DFT results

[transition-state theory on RPBE//r²SCAN+rVV10] Si(100)-(2×1), with one Cl on each dimer atom, etch step (*Si)2SiCl2 + HF(g) → (*Si)SiCl2F + *SiH (HF breaking the Si-Si back bond; once the site has reacted with 1 Cl2), 1.18 nm² cell (remark: r2SCAN+rVV10 missed its lab check on barriers; includes the strain of a crowded layer): log10 of the rate of crossing the barrier in s⁻¹ (from the gas at 1 Torr, per free site, 25 °C) = -22.4, log10 of the rate of crossing the barrier in s⁻¹ (from the gas at 1 Torr, per free site, 250 °C) = -11.8, log10 of the rate of crossing the barrier in s⁻¹ (from the gas at 1 Torr, per free site, 600 °C) = -6.0
[transition-state theory on r²SCAN+rVV10] Re(0001) with its terrace covered by 1.0 O per nm², etch step *ReO + *O → ReO2(g) (the Re is an adatom, and takes O from the terrace), 1.05 nm² cell (remark: not checked against measurements; the products lie above the transition state): log10 of the rate constant of crossing the barrier in s⁻¹ (25 °C) = 0.4, log10 of the rate constant of crossing the barrier in s⁻¹ (250 °C) = 5.5, log10 of the rate constant of crossing the barrier in s⁻¹ (600 °C) = 8.2
[DD-RSH-CAM] 3C-SiC, substitutional Sc on the C site (remark: less sure for a partly filled d or f shell; this method missed its lab check): transition level above valence band (+3/+2) = 0.82 eV, transition level below conduction band (+3/+2) = 1.62 eV, transition level above valence band (+2/+1) = 1.17 eV, transition level below conduction band (+2/+1) = 1.27 eV
[LAK on r²SCAN geometries] In2O3 with an amorphous structure, In atom (bonded to 6 O; to 5 O without the defect; 2.63 Å from the defect) at interstitial H (charge -1; as a hydroxyl; nearest metals In at 2.6 Å, In at 2.7 Å, In at 2.8 Å, In at 2.9 Å and In at 2.9 Å) (remark: such values missed their lab check, which had only other elements; a learned potential made the glass; it may ionize in a larger cell; metals trap two of the electrons, and in HSE06 such forms are almost never as stable as charge +1; includes a lasting rearrangement of the glass): quadrupole coupling C_Q of ¹¹⁵In = -332 MHz
[transition-state theory on HSE06-D3(BJ)//r²SCAN+rVV10] a-SiO2 (1.4 free OH nm⁻²), etch step (*O)3Si(OH) + HF(g) → (*O)2SiF(OH) + *OH (HF breaking the Si-O back bond), at the Si that starts bonded to O at 1.62, O at 1.64, O at 1.64 and O at 1.66 Å, whose 1.64 Å bond breaks, 1.45 nm² cell (remark: r2SCAN+rVV10 missed its lab check on barriers; one patch of a glass that a learned potential made; one site of one small amorphous model; the surface is metastable, as it has a lower form): log10 of the rate of crossing the barrier in s⁻¹ (from the gas at 1 Torr, per free site, 25 °C) = -8.7, log10 of the rate of crossing the barrier in s⁻¹ (from the gas at 1 Torr, per free site, 250 °C) = -4.2, log10 of the rate of crossing the barrier in s⁻¹ (from the gas at 1 Torr, per free site, 600 °C) = -1.7
[HISS] oxygen vacancy in amorphous In–Ga–O (In:Ga = 1:1), mean over samples, Fermi level at the conduction band minimum, against ½O2 (remark: a learned potential made the glass; not checked against measurements): formation energy at the most stable site (charge +2) = 2.82 eV, formation energy at the most stable site (charge 0) = 2.75 eV
[PBEsol ΔSCF on r²SCAN geometries] InP, O interstitial defect, charge 0, atom: In with 1 O at 2.09 Å and 3 P at 2.52 to 2.53 Å, 2.1 Å from the defect (remark: such values missed their lab check, which had only other elements; one k-point can split like atoms by about 0.3 eV): core-level In 3d binding-energy shift (relative to the perfect crystal) = -0.04 eV
[r²SCAN-D4//ωB97X-D3(BJ)] gas-phase dissociative ionization e⁻ + Me2O → CH2OMe + H⁺ + 2 e⁻, parent molecule: dimethyl ether: thermochemical threshold energy at 0 K = 17.47 eV
[DFT-PBEsol] LaNiPO in P4/nmm, no. 129, r2SCAN structure: product ρλ of resistivity and mean free path (constant mean free path, along a) = 11.3 ×10⁻¹⁶ Ω m², product ρλ of resistivity and mean free path (constant mean free path, along c) = 1510 ×10⁻¹⁶ Ω m², product ρλ of resistivity and mean free path (constant mean free path, from the conductivity's mean over directions) = 16.8 ×10⁻¹⁶ Ω m²
[transition-state theory with Eckart tunneling on PBE0-D3(BJ)//ωB97X-D3(BJ)] vapor-phase oxidative addition (OA) step IrCl(CO)3 + HCl → IrHCl2(CO)3 (remark: the same calculation in ωB97M-V missed its lab check on rates; may be far slower at low pressure): log10 of the rate constant in cm³ molecule⁻¹ s⁻¹ (100 °C, high-pressure limit) = -24.3, log10 of the rate constant in cm³ molecule⁻¹ s⁻¹ (200 °C, high-pressure limit) = -22.0, log10 of the rate constant in cm³ molecule⁻¹ s⁻¹ (300 °C, high-pressure limit) = -20.5, log10 of the rate constant in cm³ molecule⁻¹ s⁻¹ (400 °C, high-pressure limit) = -19.3
[rev-vdW-DF2//r²SCAN+rVV10] amorphous HfO2 surface with an OH density of 6.7 nm⁻², reaction OH* + MeSH → SMe* + H2O (MeSH = methanethiol), 1.19 nm² cell (remark: r2SCAN+rVV10 missed its lab check on barriers; an unconfirmed saddle; one patch of a glass that a learned potential made; the saddle may be that of another motion): activation barrier (from the adsorbed state) = 0.43 eV, transition-state energy (relative to the separated reactants) = -0.33 eV
[rev-vdW-DF2] decomposition of surface-bound C2H2 to 2 surface-bound CH fragments on aluminum/scandium-terminated Al3Sc(111) (remark: this method missed its lab check): activation barrier from the adsorbed reactant = 1.06 eV, energy of the transition state relative to the gas-phase reactant = -1.29 eV